Computed values

crystal  symmetry  theory  calculated band gap [eV]
Be3GePN5  P21  DFT-r2SCAN  5.45
Bi3Al5O12  Ia-3d  DFT-HSE06  4.36
CsBiSb  C2/m  DFT-HSE06  0.59
Ga4Si  I4/m  DFT-PBEsol  0.00
Rb2CuPd2S4  Fmmm  r2SCAN+rVV10  0.50
PbCu2SiTe4  P3121  DFT-r2SCAN  0.74
MgAlPS  P3m1  DFT-HSE06  3.44
SnWMo2O8  Cm  DFT-HSE06  2.25